Simulation summary

Q: What does revPBE+D3 give for orthorhombic palladium diselenide [Pbca] (remark: the same as without the splitting, since it is a metal in revPBE+D3)?
A: The highest phonon at Γ with LO-TO splitting is 213 cm⁻¹.

Q: What does BEEF-vdW give for monteponite (cadmium(II) oxide) (remark: the same as without the splitting, since it is a metal in BEEF-vdW)?
A: The highest phonon at Γ with LO-TO splitting is 228 cm⁻¹.
Experimentally, it has a zone-centre LO phonon of 527 cm⁻¹ (cubic).

Q: What does r2SCANh give for beta-gallium(III) nitride?
A: The highest phonon at Γ with LO-TO splitting is 751 cm⁻¹ and the LO phonon at Γ is 751 cm⁻¹.
In the lab, it shows a zone-centre LO phonon of 730 cm⁻¹ (zincblende, 300 K, Raman scattering).

Task: estimate the r2SCAN+D3 result for tetrapotassium hexaniobate [Pna2$_1$].
Answer: highest phonon at Γ with LO-TO splitting 945 cm⁻¹